| Crystal | Symmetry | System | Method | Result |
|---|---|---|---|---|
| (11-20) CdZn$_3$S$_4$ surface | #160 | 9.6 Å film | DFT (r2SCAN) | E$_{vac}$ − E$_{VBM}$ 6.3 eV |
| Ge$_3$BiGaTe$_6$ | #8 | neutral vacant Te site (site 1 of 6), 33-atom cell | rVV10 | average outward relaxation of the first-neighbor shell around the defect 0.296 angstrom; largest displacement of a host atom 0.316 angstrom |